First-principles data

Q: What does HSE06 give for amorphous indium tin zinc oxide (In:Sn:Zn = 1:1:1 in atomic ratio) with interstitial hydrogen (sample #6, 150 atoms) (remark: a learned potential made the glass; the activation energy is too high, to judge by measurements on In-Ga-Zn oxides)?
A: The long-range migration barrier from the deepest site (charge +1) is 1.48 eV.

Q: What does optB88-vdW//rev-vdW-DF2 give for the reaction Ru(C2H5)Cp(CO)2* → Ru(cyclo[CCHCHCHCH])(C2H5)(CO)2* + H* on Ru(10-15) precovered with 11.8 H per nm² (1.69 nm² cell) (remark: the same calculation in rev-vdW-DF2 missed its lab check on clean surfaces' barriers; only an estimate, as no saddle converged)?
A: The activation barrier from the adsorbed reactant is 0.66 eV and the energy of the transition state relative to the gas-phase reactant is -1.23 eV.

Task: estimate the HSE06 result for a C dopant on a N site in monoclinic Al$_{7}$BN$_{8}$ (Cm) (ordered alloy, substitution at a 2a site surrounded by 1 boron and 3 aluminum atoms, on average 1.83 Å away).
Answer: distance from the C atom to its nearest neighbour, N (charge +5) 1.16 Å and displacement of the C atom from the lattice site (charge +5) 2.51 Å

Q: What does r2SCAN ΔSCF on r2SCAN+rVV10 geometries give for a C atom (in CH3Ga; bonded to 3 H and Ga) of the adsorbed product of the step O-H* + O-GaMe2* → (O)2GaMe* + CH4 (earlier: GaMe3 binds at O-H and loses Me as CH4) on hydroxylated β-Ga2O3(010), with 5.8 terminal OH and 5.8 bridging OH per nm² (coverage 0.73 per nm²) (remark: its lab check passed, but had no case like this; the product may have lower forms)?
A: The core-level C 1s binding energy (from the vacuum level of the adsorbate-free surface, calibrated to one measured line) is 288.51 eV.

Q: What does HSE06 give for the P–Fe complex (P$_\text{N}$–Fe$_\text{Ga}$) in wurtzite gallium nitride (P6$_{3}$mc) (charge +1, spin 2, about C3v symmetry, nucleus: Fe with 3 N at 1.91 Å and 1 P at 2.22 Å, part of the defect and with the most spin) (remark: transition-metal guests' couplings missed their lab check; may be spin-contaminated; the orbital term is left out, and may be large)?
A: The principal ⁵⁷Fe hyperfine value (smallest in size) is -7.70 MHz, the principal ⁵⁷Fe hyperfine value (middle in size) is -7.70 MHz, the principal ⁵⁷Fe hyperfine value (largest in size) is -16.8 MHz and the core-polarization part of the isotropic ⁵⁷Fe hyperfine coupling is -30.0 MHz.

Task: estimate the B3LYP-D4/C-PCM with no outer waters result for [Pt(C$_{3}$H$_{2}$O$_{4}$)(OH)$_{2}$(H$_{2}$O)$_{2}$] dissolved in water (octahedral, singlet, ligand bound by 2 carboxyl O; ligand, in any protonation state: malonate).
Answer: shortest bond length from Pt to the ligand's carboxyl O 1.976 Å, longest bond length from Pt to the ligand's carboxyl O 2.036 Å, shortest bond length from Pt to hydroxide 1.956 Å, longest bond length from Pt to hydroxide 1.981 Å, shortest bond length from Pt to water 2.069 Å and longest bond length from Pt to water 2.111 Å

Task: estimate the transition-state theory on rev-vdW-DF2//r2SCAN+rVV10 result for the reaction Si-H* + InCl3 → Si-InCl2* + HCl (ligand exchange on a hydrogen-ended surface) on Si(100)-(2×1), with one H on each dimer atom (1.18 nm² cell) (remark: not checked against measurements; a higher saddle may lie on the way; other bonds change too).
Answer: log10 of the rate of crossing the barrier in s⁻¹ (from the gas at 1 Torr, per free site, 100 °C) -1.6, log10 of the rate of crossing the barrier in s⁻¹ (from the gas at 1 Torr, per free site, 200 °C) -0.9, log10 of the rate of crossing the barrier in s⁻¹ (from the gas at 1 Torr, per free site, 300 °C) -0.4, log10 of the rate of crossing the barrier in s⁻¹ (from the gas at 1 Torr, per free site, 400 °C) -0.1, log10 of the rate constant of crossing the barrier in s⁻¹ (from the adsorbed state, 100 °C) 1.2 and log10 of the rate constant of crossing the barrier in s⁻¹ (from the adsorbed state, 200 °C) 3.7

Q: What does r2SCAN+rVV10 give for the band of the antisymmetric C-H stretch of CH3 bonded to N (the higher in wavenumber of 2 such; one mode per cell) at the reacting site after the step SiMe3(NMe2) → SiMe3* + NMe2* on pristine hexagonal La$_{2}$O$_{3}$(0001) (cell area 1.2 nm²) (remark: not checked against measurements; the product may have lower forms)?
A: The infrared intensity (per cell, field normal to the surface) is 9.8 km/mol.

Q: What does ωB97M-V/SMD//B3LYP-D4 give for aqueous-phase silicon–nitrogen bond hydrolysis assisted by H3PO4 in silicon nitride modeled as the SiF3-NHSi(OH)3 cluster (3 further explicit waters, etchant at 1 mol/L, associative path) (remark: this method missed its lab check; in ωB97M-V/SMD it lies below a neighboring minimum, so is no barrier from that side)?
A: The Gibbs energy of the fourth transition state relative to the separated reactants (H transfer, 25 °C) is -28.2 kJ/mol and the Gibbs energy of the fifth transition state relative to the separated reactants (2 H transfers, 25 °C) is 22.0 kJ/mol.

Task: estimate the r2SCAN result for P at the Σ13 (431)[$\bar{1}$11] STGB in fcc Cu (solute on the most highly compressed Cu site, 0.98 nm² of boundary per solute atom) (remark: this method missed its lab check).
Answer: segregation energy from a substitutional site in bulk Cu (negative if bound) -0.11 eV

Task: estimate the r2SCAN result for interstitial As in cubic ordered ZnSe$_{0.25}$S$_{0.75}$ (P$\bar{4}$3m) (atomically ordered alloy) (remark: the spin is unsure; a lower state may be missing).
Answer: unpaired electrons (charge +1) 0.0, unpaired electrons (charge 0) 1, unpaired electrons (charge -1) 0.0 and local moment on the As atom (charge 0, in its PAW sphere) 0.36 μB

Task: estimate the transition-state theory on HSE06-D3(BJ)//r2SCAN+rVV10 result for the reaction H2O(g) → OH* + H* (dissociative adsorption; OH goes to the Ga atom and H to the P atom) at two bonded surface atoms (bare Ga and bare P) on pristine GaP(110) (1.25 nm² supercell) (remark: r2SCAN+rVV10 missed its lab check on barriers).
Answer: log10 of the rate of crossing the barrier in s⁻¹ (from the gas at 1 Torr, per free site, 400 °C) -1.3, log10 of the rate of crossing the barrier in s⁻¹ (from the gas at 1 Torr, per free site, 550 °C) -0.6, log10 of the rate of crossing the barrier in s⁻¹ (from the gas at 1 Torr, per free site, 700 °C) 0.0, log10 of the rate constant of crossing the barrier in s⁻¹ (from the adsorbed state, 400 °C) 2.2, log10 of the rate constant of crossing the barrier in s⁻¹ (from the adsorbed state, 550 °C) 4.2 and log10 of the rate constant of crossing the barrier in s⁻¹ (from the adsorbed state, 700 °C) 5.6